Calculated properties

At the MS-PBEl level, barium monoferrite (BaFe2S4) (remark: doubtful: it includes the strain energy of another functional's geometry) shows a formation energy from the elements of -0.94 eV atom⁻¹. At the r2SCAN+rVV10 level, Ba2Zr2AsP in Imma, #74 shows a formation energy from the elements of -1.03 eV atom⁻¹. According to SevenNet-l3i5 (machine-learned potential), Ga4NP2Bi in R3m, #160 (remark: doubtful: it relaxed to a cell whose proportions differ from the given one's by over 8%) has a formation energy from the elements of -0.09 eV atom⁻¹. At the mBEEF level, Ag2AuTlTiTe4 in P-42m shows a formation energy from the elements of -0.41 eV atom⁻¹. According to r2SCAN meta-GGA, Ir4Ni2AlIn5 in I4/mmm, #139 has a formation energy from the elements of -0.24 eV atom⁻¹. At the DFT (PBEsol) level, BeCd4SSe4 in Imm2 shows a formation energy from the elements of -0.58 eV atom⁻¹. According to DFT (PBEsol), Sr2Sn4Te5S in C2/m, #12 has a formation energy from the elements of -0.77 eV atom⁻¹. At the DFT-LDA level, IrCo2Si3 in P4/mmm, #123 shows a formation energy from the elements of -0.48 eV atom⁻¹. According to DFT (PBEsol), Sc6AlFeO2 in Fm-3m has a formation energy from the elements of -1.36 eV atom⁻¹. According to r2SCAN meta-GGA, CaSrSTe in R3m, #160 has a formation energy from the elements of -2.18 eV atom⁻¹. At the HSE06 hybrid DFT level, Ta2Nb2AsP3 in Pmm2, #25 shows a formation energy from the elements of -1.06 eV atom⁻¹. According to r2SCAN meta-GGA, W5MoSi2 in P-4m2 has a formation energy from the elements of -0.10 eV atom⁻¹. According to DFT-LDA, AgInS2 in Pmn21 (remark: doubtful: it includes the strain energy of another functional's geometry) has a formation energy from the elements of -0.40 eV atom⁻¹. At the DFT (PBEsol) level, BaPdO3 in Pm-3m, #221 shows a formation energy from the elements of -1.45 eV atom⁻¹. At the DFT (PBEsol) level, ScPd5Sb in P4/mmm, #123 shows a formation energy from the elements of -0.70 eV atom⁻¹. At the HSE06 hybrid DFT level, Ca3Ag in P-6m2, #187 shows a formation energy from the elements of -0.05 eV atom⁻¹. At the RPA@r2SCAN level, LiHSe in Amm2, #38 (remark: doubtful: it includes the strain energy of another functional's geometry) shows a formation energy from the elements of -0.63 eV atom⁻¹. At the DFT-LDA level, In2PSb in Cm shows a formation energy from the elements of -0.12 eV atom⁻¹. According to DFT (PBEsol), AgCuIn in I4mm, #107 has a formation energy from the elements of 0.03 eV atom⁻¹. At the HSE06 hybrid DFT level, BaAu2O4 in I41/a, #88 shows a formation energy from the elements of -1.01 eV atom⁻¹. According to r2SCAN meta-GGA, AgBSe2 in C2/m has a formation energy from the elements of -0.12 eV atom⁻¹. At the AM05 level, TaWTi2C4 in R3m, #160 (remark: doubtful: it includes the strain energy of another functional's geometry) shows a formation energy from the elements of -0.60 eV atom⁻¹. According to r2SCAN+D3(BJ)+SOC, Ca3AsIBr2 in P4/mmm has a formation energy from the elements of -2.06 eV atom⁻¹. At the RPA@r2SCAN level, Na2ZrF6 in P-31m, #162 shows a formation energy from the elements of -3.54 eV atom⁻¹. According to DFT (PBEsol), SrZrN2 in R-3m, #166 has a formation energy from the elements of -1.46 eV atom⁻¹. According to DFT-LDA, BaSrCa2O2Te2 in P3m1, #156 has a formation energy from the elements of -2.18 eV atom⁻¹. At the optB88-vdW level, AgCu5 in Pmmm, #47 (remark: doubtful: it includes the strain energy of another functional's geometry) shows a formation energy from the elements of 0.06 eV atom⁻¹. According to PET-MAD-S 1.6+D3(BJ) (machine-learned potential), K2RbSc3Te6 in Cm, #8 has a formation energy from the elements of -1.51 eV atom⁻¹. According to SCAN, KC4N3 in P-1, #2 (remark: doubtful: it includes the strain energy of another functional's geometry) has a formation energy from the elements of 0.02 eV atom⁻¹. At the AM05 level, La2Co2AlSi in P4mm, #99 shows a formation energy from the elements of -0.53 eV atom⁻¹. At the PET-OMAD-S (machine-learned potential) level, Ba2Lu2AgAuSe2Te4 in Amm2, #38 shows a formation energy from the elements of -1.20 eV atom⁻¹. At the SCAN level, RhPtNiAl3 in P4mm, #99 (remark: doubtful: it includes the strain energy of another functional's geometry) shows a formation energy from the elements of -1.09 eV atom⁻¹.